{"compound": "Mo(N(CH3)2)4 adsorbed on Si-terminated tetragonal MoSi2(112) precovered with 4.8 I per nm²", "system": "1.65 nm² surface supercell", "method": "rev-vdW-DF2", "remark": "includes a transfer of charge that depends on the cell, and is probably overstated", "net Bader charge on the adsorbate [e]": 0.65, "work function change on adsorption [eV]": -1.96, "highest harmonic wavenumber of the adsorbate [cm-1]": 3044}
{"compound": "overall reaction 5 Ti(C₆H₆)₂(g) + 3 SiH₃N(CH₃)₂(g) → Ti₅Si₃(s) + 10 C₆H₆(g) + 3 CH₃NCH₂(g) + 6 H₂(g)", "method": "RPBE//rev-vdW-DF2", "remark": "this method missed its lab check, putting depositions too far uphill", "electronic reaction energy [eV]": -4.71, "reaction free energy with each gas at 1 bar (200 °C) [eV]": -12.02, "reaction free energy with each gas at 1 bar (300 °C) [eV]": -13.42, "reaction free energy with each gas at 1 bar (400 °C) [eV]": -14.81}
{"compound": "zinc-blende ZnS(110) at 1 ML H₂S (one per top Zn), a third of it split into SH and H", "system": "surface Zn atom (bonded to 3 S, and to O of the adsorbate; 2.2 Å below the adsorbate-free surface's top heavy atom) beside reacted O3 (split into HO2 (with H from the slab, on S) and HOS (with SH from the slab, on Zn)), adsorbate coverage of 0.82 per nm²", "method": "r2SCAN ΔSCF on r2SCAN+rVV10 geometries", "remark": "its lab check passed, but had no case like this; the surface is metastable, as it has a lower form; its calibration, in a metal, may not carry over; other products may be lower", "core-level Zn 2p3/2 binding energy (from the vacuum level of the adsorbate-free surface, calibrated to one measured line) [eV]": 1026.95}
{"compound": "In-doped 4H-SiC (P6₃mc, 0.781% of C sites substituted, 3.8×10²⁰ cm⁻³)", "system": "neutral dopant in a periodic supercell, hexagonal site with 4 Si neighbors, undoped r2SCAN lattice parameters, 3m site symmetry, without SOC", "method": "r2SCAN meta-GGA", "remark": "not checked against measurements; another form is close in energy, and other methods may prefer it", "calculated mean energy of the majority-spin impurity band in the gap (above the valence band edge) [eV]": 1.17, "calculated bottom of the majority-spin impurity band in the gap (above the valence band edge) [eV]": 1.00, "calculated top of the majority-spin impurity band in the gap (above the valence band edge) [eV]": 1.47, "filling of the majority-spin impurity band in the gap [%]": 100, "share on In of the majority-spin impurity band in the gap [%]": 31, "share on In's neighbors of the majority-spin impurity band in the gap [%]": 25}